tetragonal MgSnP₂ [I-42d, No. 122]
functional: Slack's formula on r2SCAN's elastic constants
lattice thermal conductivity estimated with the Slack equation at 300 K: 4.6 W/m·K

monoclinic K₂Hf₂S₅ [C2/m, No. 12]
functional: r2SCAN+rVV10
net magnetization: 0.00 μB/atom

orthorhombic YMoB₄ [Pbam, No. 55]
functional: r2SCAN
aa component of the lattice thermal conductivity tensor at 300 K (BTE with r2SCAN force constants): 42.70 W/m·K
lattice contribution to the thermal conductivity along b at 300 K (Boltzmann transport, r2SCAN meta-GGA): 39.16 W/m·K
lattice thermal conductivity κL in the c direction at 300 K from the phonon BTE with the r2SCAN functional: 48.84 W/m·K
mean free path above which phonons carry half of the heat at 300 K (Boltzmann transport, r²SCAN): 209.1 nm
Tr(κL)/3 of the isotopically pure material at 300 K (BTE, r2SCAN functional): 47.16 W/m·K
4-phonon to total scattering rate ratio for heat-carrying modes (phonon BTE, r2SCAN, 300 K): 1.6 %

TlLaF4 [Pnma], temperature: 900, bands: hse06, carriers: electrons, doping: 19
functional: strained cells' levels (r2SCAN, without spin-orbit coupling)
deformation potential constant E1 for electrons: 3.0 eV